DFT results

Compound	Space group	Method	Remark	Result
La$_{17}$Sc$_{6}$WO$_{36}$	P1, #1	hybrid DFT (HSE06)	the magnetic order is undecided	site magnetic moment (max.) 1.47 μ_B; spontaneous magnetization 0.04 T
YFe$_{2}$B$_{6}$	Immm, #71	DFT (r2SCAN)	-	site magnetic moment (max.) 1.52 μ_B; spontaneous magnetization 0.00 T; absolute value of the spin polarization at E$_{F}$ 0.00 %; lowest energy among non-FM spin configurations, referenced to FM -36 meV per magnetic atom